| Crystal | Space group | System | Method | Remark | Formation energy [eV] |
|---|---|---|---|---|---|
| Y2Cu7Al | P-4m2 | neutral Cu vacancy (site 2 of 5), 40-atom cell, from the pure elements | DFT (PBEsol) | - | 1.0 |
| Ba2Au4Zn3Ga | P-4m2 | neutral Zn vacancy (5-fold site), 30-atom cell, from the pure elements | PET-MAD-S 1.6 (machine-learned potential) | - | 0.7 |
| BaCu4As2 | R-3m, no. 166 | neutral barium vacancy, vs. pure elements, 28 atoms/cell | DFT-LDA | doubtful: it includes the strain energy of another functional's geometry | 3.5 |
| Mg7Zn | P-6m2, no. 187 | neutral zinc vacancy, supercell size: 48 atoms, chemical potential limit: Zn-rich | HSE06 hybrid DFT | doubtful: it includes the strain energy of another functional's geometry | 0.9 |
| CdZnSnSe4 | I-4, no. 82 | neutral interstitial oxygen, vs. pure elements, 35 atoms/cell | DFT (PBEsol) | - | -0.3 |
| LaPdNi4 | Cmmm, no. 65 | neutral nickel vacancy (8-fold site), vs. pure elements, 36 atoms/cell | r2SCAN+rVV10 | doubtful: a label or description may not fit the structure that was computed | 1.7 |
| Nb2W3Mo2 | R-3m, no. 166 | neutral tungsten on the niobium site, vs. pure elements, 28 atoms/cell | rev-vdW-DF2 | doubtful: it includes the strain energy of another functional's geometry | 0.2 |
| Sb4STe5 | - | neutral tellurium vacancy (site 5 of 5) in a sheet, vs. pure elements, 20 atoms/cell | r2SCAN meta-GGA | - | 1.3 |